| Compound | Space group | Method | Remark | Enthalpy of formation [eV atom⁻¹] |
|---|---|---|---|---|
| As1 Mg10 Zn1 | Amm2 | PBE | doubtful: it includes the strain energy of another functional's geometry | -0.03 |
| Ge3 Mo1 Si5 W3 | P4mm | PBEsol | - | -0.32 |
| Hg1 Pb1 S2 | R-3m | PBEsol | - | -0.29 |
| tetragonal perovskite LiLaTi₂O₆ | - | MACE-MPA-0 (machine-learned potential) | - | -3.16 |
| ordered Ta₀.₅Nb₀.₅Cl₄ | P422 | PET-OMat-S (machine-learned potential) | - | -1.46 |
| Hf1 Ni1 Si2 | Pmm2 | AM05 | doubtful: it includes the strain energy of another functional's geometry | -0.53 |
| O6 Sr2 Ti1 Zr1 | P4/mmm | MACE-MPA-0 (machine-learned potential) | - | -3.30 |
| Rb5Cl4I | P4/mmm | PBE | - | -1.79 |